DFT results

compound, space group, case, functional, remark, PAW-sphere p spin population of the atom [electrons]
zircon-type hafnium orthosilicate, -, "N-B pair (N_O–B_Si), charge -1, spin 1/2, about Cs symmetry, nucleus: N with 1 B at 1.55 Å and 2 Hf at 2.18 to 2.24 Å, part of the defect and with the most spin", hybrid DFT (HSE06), -, 0.541
monoclinic hafnia, "P2₁/c, No. 14", "Y-In pair (Y_Hf–In_Hf), charge -1, spin 1/2, about C1 symmetry, nucleus: O with 2 Hf at 2.10 to 2.13 Å and 1 In at 2.50 Å, with the most spin", hybrid DFT (HSE06), this charge is never the stable one, 0.646
hexagonal lanthana, "P3̄m1, No. 164", "Si-N pair (Si_La–N_O), charge +1, spin 1/2, on the O site with 6 La at a mean 2.73 Å, about Cs symmetry, nucleus: O with 1 Si at 1.65 Å and 3 La at 2.67 to 2.82 Å, 3.15 Å from the atom with the most spin, mean of 2 alike", hybrid DFT (HSE06), this charge is never the stable one, 0.011
rutile germania, -, "Tc at the Ge position, charge +2, spin 1/2, about D2h symmetry, nucleus: O with 3 Ge at 1.89 to 1.90 Å, 3.44 Å from the atom with the most spin, mean of 4 alike", hybrid DFT (HSE06), -, 0.007